First-principles data

trigonal ordered InTe<sub>0.5</sub>Se<sub>0.25</sub>S<sub>0.25</sub> in P3m1, Br<sub>S</sub>, 1 in 4 | PBE+D3(BJ) | lattice constant a: 4.180 Å | length of lattice vector c: 16.91 Å | average distance from the dopant site to its 3 nearest neighbors: 2.869 Å | relative change in mean atomic volume: 1.496 %
MgO (magnesia), Al<sub>Mg</sub>, 1 in 27 | r2SCAN meta-GGA | calculated largest energy gap near the Fermi level: 5.468 eV | calculated E<sub>gap</sub> (HOMO-LUMO): 0.000 eV [measured: undoped MgO (magnesia, Fm-3m): band gap = 7.8 eV]